First-principles data

transition-state theory on optB88-vdW//r²SCAN+rVV10 (no better than guessing on published processes) run on bare W(110) versus amorphous Si3N4 with surface densities of 4.3 nm⁻² NH2 and 4.3 nm⁻² NH, initial uptake of MoF6 after the inhibitor aniline (100 Pa; a full layer wherever it stays), p_precursor = 10 Pa (remark: r2SCAN+rVV10 missed its lab check on sticking probabilities; first steps on ideal surfaces, not a film's selectivity; one patch of a glass that a learned potential made; the limits are for a further step that takes 1 s or no time; the slab has a lower form; this approach missed its lab check on selectivity; uptake on W(110) may be too high) finished: lower bound on log10 of the ratio of uptake rates, W(110) to Si3N4, at 550 °C = 1.4, upper limit of log10 of the uptake rate on W(110) over that on Si3N4 at 550 °C = 2.4